Calculated properties

formula  case  functional  remark  r(Ru···C) of the scissile bond in the transition structure [Å]  ν‡ (magnitude of the imaginary frequency, fixed slab) [cm^-1]  net Bader charge on the adsorbate in the activated complex [e]  E_ZPE(TS) − E_ZPE(IS) [eV]
reaction Ru(dmbd)(CO)3* → Ru(CO)3* + dmbd* on Al-terminated RuAl(100) precovered with 16.1 H per nm²  1.61 nm² cell, dmbd: 2,3-dimethylbutadiene  rev-vdW-DF2  DFT didn't follow the whole path  2.20  80  -1.72  -0.03
reaction Ru(hfac)2(CO)2* → Ru(hfac)2(CO)* + CO* on Ru(0001) precovered with 0.6 hfac per nm²  1.59 nm² cell, hfac: hexafluoroacetylacetonate  rev-vdW-DF2  -  2.49  67  -1.41  0.02